Calculated properties

The neutral copper vacancy (V(Cu)) in hexagonal SrCuP [P6_3/mmc, hexagonal] (24-atom simulation cell) was studied in DFT-r2SCAN (remark: doubtful), where its electronic density of states near the Fermi level (within about 0.4 eV) equals 0.153 states/eV per atom.